Computed values

Pd₂B/c-BN(001) Schottky contact by r2SCAN => energy per unit interface area 4.39 J/m^2
ZrB₁₂/AlGaN₂(0001̄) Schottky contact by r2SCAN => energy per unit interface area 0.23 J/m^2